Simulation summary

Ca<sub>3</sub>MnI<sub>8</sub> (R-3m)
functional: r2SCAN+U+rVV10
largest spin moment within a sphere: 4.66 μB

CsMnH<sub>3</sub> (P6<sub>3</sub>/mmc)
functional: r²SCAN
largest spin moment within a sphere: 3.56 μB
best other order less best altermagnet: -1.7 meV per magnetic atom

La5Co2Ga (I4/mcm)
functional: r²SCAN
largest spin moment within a sphere: 1.13 μB
best other order less best altermagnet: -19 meV per magnetic atom

Ca<sub>5</sub>MnPb<sub>3</sub> (P6<sub>3</sub>/mcm)
functional: r²SCAN
largest spin moment within a sphere: 4.74 μB
mean spin splitting in the top 1 eV of filled states: 0.079 eV
mean spin splitting in the bottom 1 eV of empty states: 0.085 eV
largest spin polarisation of a current: 0.0 %
best other order less best altermagnet: 2.9 meV per magnetic atom

Y<sub>3</sub>FeC<sub>4</sub> (Immm)
functional: r²SCAN
largest spin moment within a sphere: 2.68 μB

cobalt borate phosphate (Cm)
functional: r2SCAN+U
largest spin moment within a sphere: 2.60 μB
best other order less best altermagnet: -2.1 meV per magnetic atom

BaCoAs<sub>2</sub> (Fmm2)
functional: r²SCAN
largest spin moment within a sphere: 1.22 μB
best other order less best altermagnet: -84 meV per magnetic atom

SrMn5As3 (Cmcm)
functional: r²SCAN
largest spin moment within a sphere: 3.70 μB
best other order less best altermagnet: -75 meV per magnetic atom

Ti<sub>3</sub>Te (P2<sub>1</sub>/m)
functional: r²SCAN
largest spin moment within a sphere: 0.47 μB

ZrFe2GeC (Cmcm)
functional: r²SCAN
largest spin moment within a sphere: 1.94 μB
best other order less best altermagnet: -95 meV per magnetic atom

Cs<sub>3</sub>RbRh<sub>2</sub>O<sub>6</sub> (C2/m)
functional: r2SCAN+rVV10
largest spin moment within a sphere: 0.42 μB

BiAmV<sub>2</sub>O<sub>8</sub> (I-4m2)
functional: r²SCAN
largest spin moment within a sphere: 5.43 μB